Calculated properties

crystal  symmetry  method  remark  energy of formation [eV/atom]
PbSrInSbO6  F-43m  GGA-PBEsol  -  -1.81
ordered TiS0.5Se1.25Te0.25  P3m1  HSE06+D3(BJ)  doubtful: it includes the strain energy of another functional's geometry  -1.28
Cs2TiF2Br2Cl2  Fmmm  BLYP  doubtful: it includes the strain energy of another functional's geometry  -2.47
ZrWSn2S8  C2/m  TM  doubtful: it includes the strain energy of another functional's geometry  -0.75